Calculated properties

According to HSE06 hybrid DFT, Cu2GeSb2 (I-42d) has a density of states N(E) averaged over approximately E_F ± 0.2 eV of 0.079 states/eV per atom.

According to DFT (PBEsol), Mn4Co5 (I4/mmm) (+1.2% uniaxial strain along [100]) has a density of states N(E) averaged over approximately E_F ± 0.2 eV of 1.374 states/eV per atom, a DOS spin polarization near E_F of 19.87 %, a largest local spin magnetic moment μ_spin of 2.326 Bohr magnetons, an energy difference ΔE with respect to the unstrained lattice of 0.684 meV atom⁻¹ and a σ (uniaxial, tension positive) of 1.710 GPa.

According to r2SCAN+rVV10, MoSnPtS6 (P3m1) has a density of states N(E) averaged over approximately E_F ± 0.2 eV of 0.172 states/eV per atom.

According to DFT (PBEsol), Ba2PtNiO6 (R-3m) (cell parameters taken from Sr2PtNiO6) has a density of states N(E) averaged over approximately E_F ± 0.2 eV of 0.824 states/eV per atom, a DOS spin polarization near E_F of -27.81 % and a largest local spin magnetic moment μ_spin of 0.828 Bohr magnetons.

According to DFT (PBEsol), Ag5HF4 (R-3m) has a density of states N(E) averaged over approximately E_F ± 0.2 eV of 0.083 states/eV per atom.

At the DFT (PBEsol) level, La2Ni2Au (Cmmm) (-2.4% biaxial strain in (001), no Poisson relaxation) shows a density of states N(E) averaged over approximately E_F ± 0.2 eV of 0.724 states/eV per atom, an energy difference ΔE with respect to the unstrained lattice of 15.92 meV atom⁻¹ and an average of the two in-plane principal stresses (tension taken as positive) of -5.401 GPa.

At the DFT (PBEsol) level, CaCo5 (P6/mmm) (+1.2% shear, axes [11-20] and [1-100]) shows a density of states N(E) averaged over approximately E_F ± 0.2 eV of 1.510 states/eV per atom, a DOS spin polarization near E_F of -82.09 %, a largest local spin magnetic moment μ_spin of 1.642 Bohr magnetons, an energy difference ΔE with respect to the unstrained lattice of 0.292 meV atom⁻¹ and a shear component of the stress tensor of 0.610 GPa.

According to SG4, PdHF6 (C2/m) (-1.5% (001) biaxial strain) (remark: doubtful: the average over energy may be far from the value at the Fermi level itself, and can even change the other way) has a density of states N(E) averaged over approximately E_F ± 0.2 eV of 0.738 states/eV per atom.

At the r2SCAN+rVV10 level, FeCu7 (Fm-3m) (remark: not the ground state) shows a density of states N(E) averaged over approximately E_F ± 0.2 eV of 0.822 states/eV per atom, a DOS spin polarization near E_F of -64.42 % and a largest local spin magnetic moment μ_spin of 2.966 Bohr magnetons.

According to DFT (PBEsol), PtCoSn (C2/m) (cell parameters taken from PtCoGa) has a density of states N(E) averaged over approximately E_F ± 0.2 eV of 0.755 states/eV per atom, a DOS spin polarization near E_F of -41.83 % and a largest local spin magnetic moment μ_spin of 0.675 Bohr magnetons.

At the HSE06 hybrid DFT level, MoMnFeAl (F-43m) shows a density of states N(E) averaged over approximately E_F ± 0.2 eV of 0.046 states/eV per atom.

According to DFT-LDA, IrCoRhAl4 (Amm2) (-2% biaxial strain in the (001) plane) has a density of states N(E) averaged over approximately E_F ± 0.2 eV of 0.395 states/eV per atom.

According to vdW-DF2, SrAgAl3Ga3 (P4mm) (remark: doubtful) has a density of states N(E) averaged over approximately E_F ± 0.2 eV of 0.246 states/eV per atom.

According to HSE06 hybrid DFT, AlW5 (C2/m) has a density of states N(E) averaged over approximately E_F ± 0.2 eV of 0.422 states/eV per atom, a G_Hill of 138.9 GPa, a VRH-averaged elastic modulus E of 357.1 GPa, a Poisson's ratio (Voigt–Reuss–Hill average) of 0.285, a longitudinal sound velocity v_l (polycrystalline) of 5.255 km s⁻¹ and a v_t (polycrystal) of 2.880 km s⁻¹.

According to DFT (PBEsol), Pt4In3Sn (Fmmm) (cell parameters taken from Pt4In3Ga) has a density of states N(E) averaged over approximately E_F ± 0.2 eV of 0.354 states/eV per atom, a G_Hill of 26.86 GPa, a VRH-averaged elastic modulus E of 77.16 GPa, a Poisson's ratio (Voigt–Reuss–Hill average) of 0.436, a longitudinal sound velocity v_l (polycrystalline) of 3.936 km s⁻¹ and a v_t (polycrystal) of 1.323 km s⁻¹.

At the AM05 level, Ti3MnFe2 (P4/mmm) (remark: doubtful) shows a density of states N(E) averaged over approximately E_F ± 0.2 eV of 0.602 states/eV per atom and a largest local spin magnetic moment μ_spin of 0.446 Bohr magnetons.

According to DFT (PBEsol), Ta2Nb2VN5 (P-6m2) has a density of states N(E) averaged over approximately E_F ± 0.2 eV of 0.105 states/eV per atom.

At the mBEEF level, SrYMg4Co2 (Amm2) (remark: doubtful: a missing or small moment may come from starting with too little spin, or none) shows a density of states N(E) averaged over approximately E_F ± 0.2 eV of 0.776 states/eV per atom.

According to r2SCAN meta-GGA, YbFeIn5 (P4/mmm) (remark: not the ground state; doubtful: two programs disagree under PBEsol) has a density of states N(E) averaged over approximately E_F ± 0.2 eV of 0.473 states/eV per atom.

According to DFT (PBEsol), Sr2Cu2CdO2Se2 (I4/mmm) (cell parameters taken from Sr2Cu2ZnO2Se2) has a density of states N(E) averaged over approximately E_F ± 0.2 eV of 0.034 states/eV per atom, a G_Hill of 38.57 GPa, a VRH-averaged elastic modulus E of 103.9 GPa, an elastic stiffness constant C11 of 263.4 GPa, an elastic stiffness constant C12 of 104.6 GPa and an elastic stiffness constant C13 of 65.30 GPa.

According to MS-B86bl, Ta6SiC2 (P-6) has a density of states N(E) averaged over approximately E_F ± 0.2 eV of 0.644 states/eV per atom.

According to WC, InBi (P-6m2) (uniaxial strain ∥ [0001]: +2%, transverse dimensions constant) (remark: doubtful: the k-mesh, or the interpolation on it, may be too coarse) has a density of states N(E) averaged over approximately E_F ± 0.2 eV of 0.545 states/eV per atom.

According to DFT (PBEsol), RuIrNi3Al5 (P4mm) (+3% biaxial strain in (001), no Poisson relaxation) has a density of states N(E) averaged over approximately E_F ± 0.2 eV of 0.446 states/eV per atom, an energy difference ΔE with respect to the unstrained lattice of 26.98 meV atom⁻¹ and an average of the two in-plane principal stresses (tension taken as positive) of 10.76 GPa.

At the r2SCAN+D3(BJ) level, TaWPtS6 (Cm) (remark: doubtful: the average over energy may be far from the value at the Fermi level itself, and can even change the other way) shows a density of states N(E) averaged over approximately E_F ± 0.2 eV of 0.381 states/eV per atom.

According to r2SCAN meta-GGA, Ta3Zn (Pm-3n) (cell parameters taken from Ta3Au) (remark: doubtful) has a density of states N(E) averaged over approximately E_F ± 0.2 eV of 1.277 states/eV per atom.

At the rSCAN level, CeRhIn (P-62m) (+1.5% biaxial strain in the (0001) plane) shows a density of states N(E) averaged over approximately E_F ± 0.2 eV of 1.332 states/eV per atom.

At the optB86b-vdW level, PtCoO2 delafossite (+1.12% shear, axes [1-100] and [0001]) shows a density of states N(E) averaged over approximately E_F ± 0.2 eV of 0.205 states/eV per atom and an average v_F of 5.619 10⁵ m/s.

According to GAM, VGe2 (P6222) (+1.2% (11-20) biaxial strain) has a density of states N(E) averaged over approximately E_F ± 0.2 eV of 0.695 states/eV per atom, an energy difference ΔE with respect to the unstrained lattice of 4.487 meV atom⁻¹ and an average of the two in-plane principal stresses (tension taken as positive) of 4.763 GPa.

According to HSE06 hybrid DFT, NbRu5Si4 (P4/mmm) has a density of states N(E) averaged over approximately E_F ± 0.2 eV of 0.288 states/eV per atom.

According to DFT (PBEsol), Cu3AgIn5 (I-4m2) (+1.5% shear, axes [001] and [100]) has a density of states N(E) averaged over approximately E_F ± 0.2 eV of 0.315 states/eV per atom, an energy difference ΔE with respect to the unstrained lattice of 0.371 meV atom⁻¹ and a shear component of the stress tensor of 0.390 GPa.

According to DFT (PBEsol), Sm2NiSnO6 (P4/mmm) has a density of states N(E) averaged over approximately E_F ± 0.2 eV of 1.732 states/eV per atom and a DOS spin polarization near E_F of 93.78 %.

According to BEEF-vdW, WNb2Pt (Amm2) has a density of states N(E) averaged over approximately E_F ± 0.2 eV of 1.054 states/eV per atom.